The (100) facet of magnesium cadmium zinc oxide MgCdZn2O4 (I-4m2) (film thickness 6.6 Å) was studied in HSEsol, where its EA equals 3.36 eV.
Within mBEEF, a (010)-cut slab of MgNi5 intermetallic (t ≈ 11 Å, outermost Ni atoms replaced with Pd) is found to have a total magnetic moment per atom of 0.32 μB/atom.